* bilayer of H-MoSTe (S-Mo-Te from the bottom) in AbA CbC stacking, stacking written from the bottom layer up, anion sites capitalized: r²SCAN+rVV10 (remark: not checked against measurements; rough, as the gap is nearly or fully closed) E − E(AbA BaB) 22.36 meV per unit cell, electrostatic potential of the top vacuum region relative to the bottom one 2596.9 mV, sheet density of electrons donated by the lower layer to the upper layer 12.44 ×10¹² cm⁻²